Simulation summary

Q: What does hybrid DFT (HSE06) give for O vacancy with 2 added F atoms near the amorphous Al2O3/amorphous In3GaZn2O8 interface (2.6 Å into the amorphous In3GaZn2O8 from interface 1) (remark: one site in one model)?
A: The spin-only total magnetic moment of the supercell, charge state 0 is 0.00 Bohr magnetons.